Calculated properties

r²SCAN gives Ag3Mn(IO3)6 [P-1] an absolute local spin moment on Mn including SOC of 3.30 μ_B and a net spin moment with SOC of 4.00 μB per formula unit.

r²SCAN gives Pu3PtIn3Ge2 [P-62m] an absolute local spin moment on Pu including SOC of 4.90 μ_B and a net spin moment with SOC of 16.47 μB per formula unit.

r2SCAN+U predicts that BaSrCu3AmO7 [Pmm2] has an absolute local spin moment on Am including SOC of 4.85 μ_B.

r2SCAN+U predicts that Cs2KUBr6 [Fm-3m] has an absolute local spin moment on U including SOC of 2.67 μ_B and a net spin moment with SOC of 2.90 μB per formula unit.

r²SCAN gives PuSe2 [P4/nmm] an absolute local spin moment on Pu including SOC of 4.67 μ_B and a net spin moment with SOC of 4.80 μB per formula unit.

r²SCAN gives Pa2H2SeS [P-3m1] an absolute local spin moment on Pa including SOC of 0.77 μ_B.

r2SCAN+rVV10 gives LiInPaCl6 [P-31c] an absolute local spin moment on Pa including SOC of 0.86 μ_B and a net spin moment with SOC of 0.93 μB per formula unit.

r²SCAN predicts that Zr6CrSn2 [P-62m] has an absolute local spin moment on Cr including SOC of 2.74 μ_B.

r2SCAN+U gives FrFePO4·6H2O [Imm2] an absolute local spin moment on Fe including SOC of 3.51 μ_B and a net spin moment with SOC of 4.00 μB per formula unit.

r2SCAN+U gives Bi2NiRhO8 [P2/m] an absolute local spin moment on Ni including SOC of 1.64 μ_B and an absolute local spin moment on Rh including SOC of 0.50 μ_B.

r²SCAN gives TaMnGa [Imma] an absolute local spin moment on Mn including SOC of 3.05 μ_B.

r2SCAN+U+rVV10 gives CuPt3O8 [R-3m] an absolute local spin moment on Cu including SOC of 0.86 μ_B.

r²SCAN gives TiTaMn2 [Fm-3m] an absolute local spin moment on Ti including SOC of 0.36 μ_B, an absolute local spin moment on Ta including SOC of 0.22 μ_B, an absolute local spin moment on Mn including SOC of 0.73 μ_B and a net spin moment with SOC of 0.62 μB per formula unit.

r2SCAN+rVV10 gives GdScS2I2 [Pmm2] an absolute local spin moment on Gd including SOC of 6.93 μ_B.

r2SCAN+U predicts that YCo2CmO6 [Pmc21] has a Cm spin moment magnitude (with SOC) of 6.16 μ_B.

r²SCAN predicts that MnPd2Au9 [P4/mmm] has an absolute local spin moment on Mn including SOC of 4.35 μ_B and a net spin moment with SOC of 4.54 μB per formula unit.

r²SCAN predicts that TaVIrPt [Pmmm] has an absolute local spin moment on V including SOC of 1.37 μ_B.

r²SCAN predicts that Cs2KAm2Si4O14 [Cmmm] has an absolute local spin moment on Am including SOC of 4.01 μ_B and a net spin moment with SOC of 8.66 μB per formula unit.

r2SCAN+U predicts that PbCoF4 [I41/a] has an absolute local spin moment on Co including SOC of 2.57 μ_B.

r2SCAN+rVV10 predicts that Rb2VTe3 [P-1] has an absolute local spin moment on V including SOC of 0.90 μ_B.

r²SCAN gives Li2SrNpF8 [C2] an absolute local spin moment on Np including SOC of 2.49 μ_B and a net spin moment with SOC of 2.87 μB per formula unit.

r²SCAN gives Rh3IrPt2 [P4/mmm] an absolute local spin moment on Pt including SOC of 0.20 μ_B.

r²SCAN gives CaNiPt3B [Cmmm] an absolute local spin moment on Ni including SOC of 0.74 μ_B.

r²SCAN predicts that Hf3Mn4Si4 [Immm] has an absolute local spin moment on Mn including SOC of 2.79 μ_B.

r2SCAN+rVV10 predicts that K3TlPa2Te6 [C2/m] has an absolute local spin moment on Pa including SOC of 0.94 μ_B.

r²SCAN gives VPt2Al4 [R-3m] an absolute local spin moment on V including SOC of 2.19 μ_B and a net spin moment with SOC of 2.64 μB per formula unit.

r²SCAN predicts that TiRhIrGa [F-43m] has an absolute local spin moment on Rh including SOC of 0.48 μ_B, an absolute local spin moment on Ir including SOC of 0.24 μ_B and a net spin moment with SOC of 0.87 μB per formula unit.

r2SCAN+rVV10 gives CsMnNpS3 [P21/m] an absolute local spin moment on Mn including SOC of 3.90 μ_B and an absolute local spin moment on Np including SOC of 3.39 μ_B.

r²SCAN gives TaVPd4 [C2/m] an absolute local spin moment on V including SOC of 1.60 μ_B.

r²SCAN gives SrNiPaS3 [Cmcm] an absolute local spin moment on Pa including SOC of 0.65 μ_B.

r2SCAN+U gives Na3Tl3PuBr8 [R-3m] an absolute local spin moment on Pu including SOC of 5.31 μ_B.

r²SCAN predicts that Ti8Nb2Ir [C2/m] has an absolute local spin moment on Nb including SOC of 0.28 μ_B.